- Sn3GaIn12 (P4/mmm), neutral native Ga interstitial (Ga_i), 32-atom supercell: TM average DOS within approximately ±0.4 eV of the Fermi level 0.503 states/eV per atom
- Ga4Ti8CN3 (P-3m1): DFT (PBEsol) average DOS within approximately ±0.4 eV of the Fermi level 0.420 states/eV per atom
- FeZr3Hf3Se2 (P31m): mBEEF average DOS within approximately ±0.4 eV of the Fermi level 0.665 states/eV per atom
- Nb6TaTi (Amm2), Zr substituting for Nb (ZrNb) (site 2 of 4), sublattice concentration 1/24: DFT (PBEsol) average DOS within approximately ±0.4 eV of the Fermi level 1.435 states/eV per atom
- AlTaTi6C4 (P-6m2), neutral C vacancy defect (VC) (site 2 of 2), 48-atom supercell: DFT (r2SCAN) average DOS within approximately ±0.4 eV of the Fermi level 0.489 states/eV per atom
- ZnCuRhZr (F222): SG4 average DOS within approximately ±0.4 eV of the Fermi level 0.621 states/eV per atom
- Al5Ir (I4/mcm): OFR2 average DOS within approximately ±0.4 eV of the Fermi level 0.300 states/eV per atom
- GaHfS (P4/nmm), neutral Ga antisite on the S site (GaS), 24-atom supercell: LDA+SOC average DOS within approximately ±0.4 eV of the Fermi level 0.307 states/eV per atom